DFT results

Formula & Space group & Case & Theory & Remark & Result \\
\hline
(010)-oriented ZrTiNbN3 surface & #15 & 14.0 Å film & HSE06 & - & average DOS within approximately ±0.2 eV of the Fermi level 0.306 states/eV per atom \\
(100)-oriented Cu8GaAl2 surface & #2 & 10.6 Å film & r2SCAN & - & γ_surf 1.75 J/m2 \\
ordered Hg0.25Zn0.75Te & #25 & Al(Zn) defect (site 1 of 2), 1 in 12 & HSE06 & - & calculated maximum gap around the Fermi energy 1.306 eV; calculated energy separation between the highest filled and lowest empty states 0.000 eV \\
Ti8Si2CN3 & #8 & - & vdW-DF3-opt2 & doubtful: it includes the strain energy of another functional's geometry & E_f -1.32 eV per atom \\
Ca6CuPd2Au3 & #65 & - & SCAN & doubtful: it includes the strain energy of another functional's geometry & ΔE_mix vs. P4/mmm Ca2PdAu and P4/mmm Ca2CuAu -4.619 meV per atom \\
(010)-oriented WIrO4 surface & #65 & 6.7 Å film & r2SCAN & - & average DOS within approximately ±0.2 eV of the Fermi level 0.684 states/eV per atom \\
Fr2AsP2 & Fmmm & neutral P-on-As antisite, 30-atom cell, from the pure elements & r2SCAN & - & formation enthalpy -0.09 eV \\
CuSbSnS4 & #74 & Ti(Sn) defect, 1 in 4 & HSE12s+SOC & doubtful: the average over energy may be far from the value at the Fermi level itself, and can even change the other way & average DOS within approximately ±0.4 eV of the Fermi level 0.114 states/eV per atom \\
AgRhSnS4 & #74 & V(Rh)^× defect, 28-atom cell, from the pure elements & r2SCAN & - & formation enthalpy 4.67 eV \\
Rb3K2LiBi2 & R-3m & - & HSE06 & - & length of lattice vector a 6.243 angstrom; cell parameter along the c axis 30.03 angstrom; density ρ 3.734 g/cm^3; nearest-neighbor distance averaged over all atoms 3.365 angstrom; average distance from Rb to its 14 nearest neighbors 4.085 angstrom \\
PdZnIn4 & #123 & - & r2SCAN & - & length of lattice vector a 4.548 angstrom; cell parameter along the c axis 6.493 angstrom; density ρ 7.804 g/cm^3; nearest-neighbor distance averaged over all atoms 2.780 angstrom; shortest interatomic distance 2.774 angstrom \\
TiMnTe4 & #164 & V(Ti)^× defect, 24-atom cell & r2SCAN & - & average DOS within approximately ±0.4 eV of the Fermi level 0.464 states/eV per atom; spin polarization ratio near the Fermi energy 20.88 %; total magnetization of the cell 11.85 Bohr magnetons; maximum atom-resolved spin moment 3.628 Bohr magnetons \\
MgY3Ni8 & #8 & V(Y)^× defect (next to 3 Mg, 12 Ni and 1 Y), 36-atom cell & r2SCAN & - & average outward displacement of the defect's nearest neighbors -0.119 angstrom; maximum atomic displacement in the host lattice 0.712 angstrom \\
HfMo3 & #71 & - & r2SCAN & - & mean atomic volume 16.8 Å^3/atom \\
MnRuSe2 & #115 & two-dimensional (2D) nanosheet, 3 layers & rVV10 & - & energy of cleavage 0.50 J/m2 \\
(100)-oriented Ba2SnBi2 surface & #36 & 9.4 Å film & PBEsol & - & ionization energy 3.01 eV \\
In2Ga2S3Se & Cm & sheet, 2 layers & r²SCAN+D3(BJ) & - & calculated min. direct gap 1.974 eV \\
Y6GeTe3Se2 & #12 & - & r2SCAN & - & average DOS within approximately ±0.4 eV of the Fermi level 0.398 states/eV per atom \\
Nb4Co3Ni3Al2 & #6 & - & HSE06 & - & calculated E_gap 0.00 eV \\
Ti2IrGe2 & P4/mnc & - & PET-OMat-S (machine-learned potential) & - & Hill-averaged shear modulus GH 72.91 GPa; E_Hill 187.7 GPa; second-order elastic constant C11 274.9 GPa; second-order elastic constant C12 119.7 GPa; second-order elastic constant C13 103.6 GPa; second-order elastic constant C33 167.2 GPa \\
(001)-oriented YGeBi surface & #63 & 8.3 Å film & PBEsol & - & average DOS within approximately ±0.2 eV of the Fermi level 0.525 states/eV per atom \\
ZrTiVN3 & #156 & - & OFR2 & - & average DOS within approximately ±0.4 eV of the Fermi level 0.561 states/eV per atom \\
SrGe2O5 & C2/c & In substituting for Ge (6-fold site), 1 in 8 & PBEsol & - & substitution energy E_sub 2.19 eV \\
TiIr4Zn2Ga & P4/mmm & Mg substituting for Ti, 1 in 4 & PBEsol & - & substitution energy E_sub 1.98 eV \\